DFT results

rev-vdW-DF2 predicts that CH2OH adsorbed on Mo(110) precovered with 6.2 Br per nm² (1.12 nm² cell) (remark: this method missed its lab check on clean surfaces) has a formation energy (against CH4(g), H2O(g) and H2(g)) of 0.99 eV and a change in adsorption energy from the clean surface (positive if weaker) of 0.51 eV.
ωB97M-V/C-PCM//B3LYP-D4 gives the aqueous cleavage of the Hf-O bond of Hf(OH)3-OTi(OH)3 (a cluster model of doped or mixed HfO2) by HF2⁻ (3 additional explicit water molecules, 1 M etchant, pathway in which the metal first binds the incoming group) (remark: this method missed its lab check; the vibrations don't confirm a saddle; includes the metal's uptake of water; the metal may hold too few waters; forms with a further bridge, which can be much lower, were left out) a Gibbs energy of the first transition state relative to the separated reactants (Hf-F forms, 25 °C) of -25.6 kJ/mol.
ωB97X-D3(BJ) predicts that the protonolysis reaction RhH(CO)4(g) + N2H4(g) → Rh(NH2NH)(CO)4(g) + H2(g) has a Rh-H distance (reacting bond in the first reactant) of 1.58 Å, a Rh-H Mayer bond order (reacting bond in the first reactant) of 0.78, a Hirshfeld charge on the Rh in the first reactant of 0.16 e, a H-N distance (reacting bond in the second reactant) of 1.02 Å and a H-N Mayer bond order (reacting bond in the second reactant) of 0.99.
LDA on r2SCAN+rVV10 geometries predicts that a free-standing (111) film of 5 cation layers cut from polar orthorhombic (Pca21) HfO2 (polar axis c, at -1.5% biaxial strain, with 1 × (OH⁻ added on the positive face and H⁺ added on the negative face) per 44 Å² cell) (remark: not checked against measurements) has a surface energy (mean of both faces, relative to the equally strained crystal and free H2O at 0 K) of 1.08 J/m2, an energy relative to the bulk monoclinic (P21/c) phase without strain and free H2O at 0 K of 341.9 meV per cation, an energy of the equally strained crystal that it was cut from relative to the bulk monoclinic (P21/c) phase without strain of 48.7 meV per cation and an energy change from the bare film (per pair of charges put on the faces, taking up H2O, negative if favorable) of -2.996 eV.